{"formula": "bare (111)-oriented rhodium surface", "case": "surface Rh atom (bonded to 9 Rh, and to N of the adsorbate; 0.1 Å above the adsorbate-free surface's top heavy atom; one of 2 alike) beside the adsorbed product of the step SiMe3* → SiMe2* + Me* (earlier: SiMe3(NMe2) dissociates at its bond to NMe2), adsorbed at a surface density of 1.01 × 10¹⁴ per cm²", "xc": "RPBE ΔSCF on r²SCAN+rVV10 geometries", "remark": "its lab check passed, but had no case like this; the product may have lower forms", "Rh 3d5/2 BE (vs. E_F, one-point calibration to experiment) [eV]": 307.11, "XPS chemical shift of Rh 3d5/2 from the substrate component [eV]": -0.11}